PbGe2Si3N8 in R-3m by r2SCAN => density 6.554 g cm⁻³, average distance from each atom to its closest neighbor 1.915 angstrom, lattice constant a 5.745 angstrom, c-axis lattice parameter 14.59 angstrom, average distance from the Pb site to its 6 nearest neighbors 2.150 angstrom
orthorhombic In5GaAs4Sb2 in C222 by PBEsol => E_f -0.1 eV/atom
orthorhombic ordered In0.2Ga0.2Al0.6P in Imm2 by optB88-vdW (remark: doubtful) => effective mass of electrons 0.27 m_0
monoclinic PdCu2 in C2/m, under an applied pressure of 4 GPa by PBEsol => D(E) averaged from about 0.2 eV below to about 0.2 eV above E_F 0.349 states/eV per atom